r2SCAN run on La8YCd in #83 finished: volume = 35.1 Å³/atom
r2SCAN run on ordered AgTa0.5Nb0.5O3 in #146 finished: volume = 12.2 Å³/atom